Calculated properties

Compound	Space group	Case	Method	⟨dNN⟩ [Å]	Geometric slab thickness excluding atomic radii [Å]	Smallest interatomic separation [Å]
NiAs-type AlAs	P63/mmc	(11-20) surface, 3.7 Å film	PBEsol	2.584	2.709	2.584